Calculated properties

PET-OMat-S (machine-learned potential) run on C40 TaSi2 (P6422), (0001) surface, 6.6 Å film finished: surface energy γ = 2.0 J/m2
PET-OMat-S (machine-learned potential) run on TiVS4 (titanium vanadium sulfide) (P-3m1), gallium replacing vanadium (Ga_{V}), -2.4% (0001) epitaxial strain, dopant fraction 1/4 (remark: doubtful: it includes the strain energy of another functional's geometry) finished: substitutional energy = 2.8 eV
r²SCAN run on HfTa3Nb2N6 (hafnium tantalum niobium nitride) (Cm) (remark: doubtful: it includes the strain energy of another functional's geometry) finished: E_mix (ref. HfNb5N6 and HfTa5N6, both C2/m) = -16.00 meV per atom
PET-OMAD-S (machine-learned potential) run on TaMoN2 (tantalum molybdenum nitride) (P3m1) finished: elastic stiffness coefficient c44 = 41.20 GPa, Poisson's ratio (Hill) = 0.400, longitudinal sound speed in the polycrystalline material = 5.599 km s⁻¹, transverse elastic wave velocity in the polycrystal = 2.287 km s⁻¹, Debye temperature from elastic constants = 334.5 K
HSE06@PBE run on PbSnO2 (lead tin oxide) (P4mm), two-dimensional crystal, 1-layer finished: calculated E_gap = 3.4 eV
GGA-PBEsol run on CdPbSSe (R3m), neutral sulfur monovacancy (V_{S}), 28-atom supercell, referenced to the pure elements finished: defect formation energy = 2.2 eV
r²SCAN+D3(BJ) run on trilithium arsenide(11-20) (P6/mmm), d_slab = 11.3 Å finished: electron affinity χ = 3.0 eV
PET-OMat-S (machine-learned potential) run on Na3SbSeS3 (R3m) finished: atomic volume = 25 A^3/atom
optB88-vdW run on Hg-In compound Hg2In (I4/mmm) finished: DOS near E_F (about ±0.2 eV) = 0.347 states/eV per atom, average band velocity magnitude at E_F = 12.75 10⁵ m/s
GGA-PBE run on In2BPAs2 (I-4m2) finished: a = 3.918 Å, cell length c = 17.71 Å, crystallographic density D_x = 5.145 g cm⁻³, average distance from each atom to its closest neighbor = 2.386 Å, mean interatomic distance between indium and its 4 nearest neighbouring atoms = 2.570 Å
MEAM (force field) run on Pd-Ni compound PdNi3 (Pmmn), (100) surface plane, d_slab = 6.2 Å finished: surface energy γ = 1.5 J/m2
GGA-PBE run on InGaP2 (R-3m) finished: a = 3.785 Å, cell length c = 18.57 Å, crystallographic density D_x = 5.329 g cm⁻³, average distance from each atom to its closest neighbor = 2.638 Å, minimum nearest-neighbour distance = 2.596 Å
GGA-PBE run on ordered GaSe0.25S0.75, two-dimensional crystal (remark: doubtful) finished: electron affinity χ = 3.9 eV
GGA-PBEsol run on HfSiS (P4/nmm), neutral interstitial silicon (Si_{i}), referenced to the elemental phases, 24 atoms per supercell, biaxial ε_∥ = -1% in (001) finished: defect formation energy = 5.5 eV
RPBE run on Si3Ge9N16 (P1), Al substituting for Ge (site 2 of 9), 1 in 9 (remark: doubtful: the moment doesn't fit the electron count, so bands are partly filled on this k-mesh) finished: total spin magnetic moment of the cell = 0.529 μB, maximum site-projected spin moment = 0.078 μB
GGA-PBE run on Ba2NbTiO6 (barium niobium titanium oxide) (P4/mmm) finished: a = 4.082 Å, cell length c = 8.156 Å